argutite (germanium oxide), Sc$_{\mathrm{Ge}}$ center, charge 0, spin 1/2, about Cs symmetry, nucleus: O with 2 Ge at 1.82 to 1.84 Å and 1 Sc at 2.02 Å, 2.86 Å from the atom with the most spin, mean of 2 alike
functional: r2SCAN on HSE06 geometries
remark: in a test radical the isotropic part was over 25% off the all-electron value
¹⁷O hyperfine coupling (A$_{xx}$ + A$_{yy}$ + A$_{zz}$)/3: -3.73 MHz
anisotropic part b of the ¹⁷O hyperfine interaction (A∥ = a$_{iso}$ + 2b): -4.41 MHz